DFT results

With r2SCAN+D3(BJ), we obtain for HfBa₂OS₃ in Immm an average ε_∞ of 5.429 and a direction-averaged n(0) of 2.330.
With r2SCAN+D3(BJ), we obtain for gamma-InSe in R3m (-1.2% biaxial strain in the (0001) plane) a strain energy per atom of 2.386 meV atom⁻¹ and a mean in-plane stress σ_∥ (positive = tensile) of -1.073 GPa.